The reaction Hf(OtBu)4 → C16H35HfO4* + H* (by C-H scission; Hf(OtBu)4 = tetrakis(tert-butoxo)hafnium) at a full inhibitor layer of bis(dimethylamino)dimethylsilane (bound by SiMe2(NMe2)2 → SiC6H17N2* + ½ H2; 1.9 per nm²) on bare (0001) face of ruthenium (1.57 nm² periodic slab, gas held at 10 Pa) was studied in transition-state theory on rev-vdW-DF2//r²SCAN+rVV10 (remark: not checked against measurements; the inhibitors move aside, over an unknown barrier; with estimated vibrations), where its Arrhenius E_a of the reaction from the adsorbed state at 250 °C equals 1.93 eV, its log10 of the rate constant from the adsorbed state in s⁻¹ at 250 °C equals -7.2, its log10 of the backward rate constant (s⁻¹) at 250 °C equals 1.5 and its base-10 logarithm of the reactive sticking coefficient, 250 °C equals -21.8. Within DD-RSH-CAM, a tungsten interstitial in α-tin(II) oxide is found to have a W–O nearest-neighbour bond length for charge +1 of 1.96 angstrom and a W–O nearest-neighbour bond length for charge 0 of 1.97 angstrom. Within LAK on r²SCAN geometries, an O atom (bonded to 1 In and 2 Ga at 1.84 to 2.19 Å) in a-In–Ga–Zn–O with cation ratio In:Ga:Zn = 3:1:1 (no defects, quench #2) (remark: such values missed their lab check; a learned potential made the glass) is found to have a ¹⁷O quadrupole coupling C_Q (eQV_zz/h) of 3.51 MHz. A vacancy on P's site in zinc-blende AlP (F-43m) (charge +3, no free-carrier scattering, 1e20 defects/cm³, 300 K, relaxation-time approximation) was studied in PBEsol (partly with r²SCAN force constants) + T-matrix and Boltzmann transport (remark: the same calculation in r2SCAN missed its lab check on dopants that give free carriers; the defect's scattering is probably a little low; a lower structure may have been missed; this charge state may not be the stable one), where its phonon frequency at 50% cumulative lattice thermal conductivity equals 1.7 THz and its phonon mean-free-path threshold below which 50% of heat conduction occurs equals 230 nm. Within transition-state theory on ωB97M-V//r²SCAN+rVV10, the reaction O-H* + Mo(C6H6)2 → O-Mo(C6H6)(C6H6·H)* on a-HfO2 with a surface OH coverage of 6.7 per nm² (1.19 nm² periodic slab, gas held at 10 Pa) (remark: r2SCAN+rVV10 missed its lab check on sticking probabilities; a lower path may exist; a structure isn't fully relaxed; one patch of a glass that a learned potential made; the product can fall back, so it assumes a further step that takes 1 s; with estimated vibrations) is found to have a log10(net TOF / s⁻¹) at 150 °C, without competing reactions of -15.9, a log10(net TOF / s⁻¹) at 250 °C, without competing reactions of -14.1, a log10(net TOF / s⁻¹) at 350 °C, without competing reactions of -13.9 and a log10(net TOF / s⁻¹) at 450 °C, without competing reactions of -13.7. O interstitial in amorphous InGaZnO4 (cooling rate 3 K/ps) (at a site where it rests at charge 0 as a peroxide ion, with O bonded to Ga at 2.04 Å, Zn at 2.13 Å, In at 2.27 Å, and O bonded to In at 2.16 Å, In at 2.20 Å) was studied in DD-PBE0 (remark: a learned potential made the glass; not checked against measurements, and a related check on crystals missed; a single hole may be bound too weakly; one site in one model; includes a lasting rearrangement of the glass), where its (0/-) defect level below the bottom of the conduction band equals 0.51 eV and its (0/-) defect level above the top of the valence band equals 2.92 eV. thermal ALD of Mo on Mo(111) from MoCl4, then H2 (doses: 10 Pa for 2 s then 100 Pa for 10 s, with 5 s purges) was studied in a mean-field microkinetic model on optB88-vdW//rev-vdW-DF2 (worse than guessing on published processes) (remark: this model missed its lab check; self-limited growth), where its net Mo GPC at 300 °C equals 0.32 atoms/nm² and its net Mo GPC at 400 °C equals 0.64 atoms/nm². Within hybrid DFT (HSE06), a substitutional phosphorus impurity at the nitrogen site in wurtzite aluminium nitride (charge +1, spin 1/2, about C3v symmetry, nucleus: Al with 4 N at 1.86 to 1.92 Å, 4.79 Å from the atom with the most spin, mean of 3 alike) (remark: the sign means little, as η is near 1) is found to have a ²⁷Al quadrupolar coupling constant of 5.39 MHz and an EFG asymmetry parameter η of 0.98. Within optB88-vdW//rev-vdW-DF2, the reaction CH3CNCH3* → CH3NCCH2* + H* on Ru/Si-terminated CsCl-type RuSi(110) (remark: not checked against measurements) is found to have a ΔE_rxn (species adsorbed separately) of 0.55 eV. gaseous TiCpBr3 (name: tribromo(cyclopentadienyl)titanium) was studied in ωB97X-D3(BJ), where its ZPE equals 2.435 eV. A surface Si atom (bonded to 3 N, and to O of the adsorbate; 1.9 Å below the adsorbate-free surface's top heavy atom) beside adsorbed atomic O on a-Si3N4 surface at coverages of 4.3 nm⁻² for NH2 and 4.3 nm⁻² for NH (adsorbed at a surface density of 0.86 × 10¹⁴ per cm²) was studied in HSE06 ΔSCF on r²SCAN+rVV10 geometries (remark: its lab check passed, but had no case like this; one small patch, and a learned potential made the glass; the surface is metastable, as it has a lower form; a bond of the surface opens), where its Si 2p3/2 XPS binding energy referred to the vacuum level of the surface before adsorption and calibrated to a single measured peak equals 105.48 eV and its ΔE_B(Si 2p3/2) relative to the substrate line equals 0.21 eV. An O atom (bonded to 1 In and 2 Ga at 1.87 to 2.24 Å) in a-In–Ga–Zn–O with cation ratio In:Ga:Zn = 1:4:1 (no defects, quench #2) was studied in HSE06 on r²SCAN geometries (remark: such values missed their lab check; a learned potential made the glass), where its ¹⁷O quadrupole coupling C_Q (eQV_zz/h) equals 4.95 MHz. Cl segregant at the N-terminated Rh(111)/TiN(111) coincidence interface (area per solute 1.00 nm², supercell with 16:13 surface cells, rotation angle 13.9°, in-plane strains in TiN of -0.4% and -0.4%) was studied in RPBE (remark: not checked against measurements; an idealized interface, with no sites tried inside the TiN), where its segregation energy at the most stable site, relative to a substitutional site in bulk Rh (negative = favorable segregation) equals -1.43 eV. Within ωB97M-V//r²SCAN+rVV10, the reaction O-H* + Ru(dmbd)(CO)3 → O-Ru(CO)3(dmbd·H)* (Ru(dmbd)(CO)3 = tricarbonyl(2,3-dimethylbutadiene)ruthenium) at a full inhibitor layer of butylphosphonic acid (bound by BuPO3H2 + OH* → PC4H10O3* + H2O; 3.4 per nm²), less one molecule per cell, on amorphous SiO2 with 4.1 OH per nm² (1.45 nm² cell) (remark: not checked against measurements; one patch of a glass that a learned potential made; the slab has a lower form) is found to have a reaction energy before product desorption, relative to the separated reactants of 0.20 eV. The reaction MoO2Cl2 → MoO2Cl* + Cl* at a full inhibitor layer of pyridine (bound by pyridine → C5H4N* + ½ H2; 4.7 per nm²) on bare (110) face of tungsten (1.48 nm² periodic slab, gas held at 10 Pa) was studied in transition-state theory on r²SCAN+rVV10 (remark: not checked against measurements; from a constrained structure, not a true saddle; other bonds change too; the adsorbed precursor is ionized, so this holds only at about one per cell; the inhibitors move aside, over an unknown barrier; the top may be a constrained point on the way into the layer; with estimated vibrations), where its log10(net TOF / s⁻¹) at 250 °C, without competing reactions equals -2.3, its log10(net TOF / s⁻¹) at 400 °C, without competing reactions equals -1.9 and its log10(net TOF / s⁻¹) at 550 °C, without competing reactions equals -1.7. Re adatom on substrate-free graphene with a nanopore of four missing atoms (one C and its three nearest neighbours) (at its final position after adsorption) was studied in r²SCAN+rVV10, where its net Bader charge of Re equals 1.27 e and its shortest Re–C interatomic distance equals 2.05 angstrom.